We ran r2SCAN on La6Ag5Zn in Immm and found that its La–Ag nearest-neighbor distance is 3.27 Å and its La–Zn nearest-neighbor distance is 3.28 Å.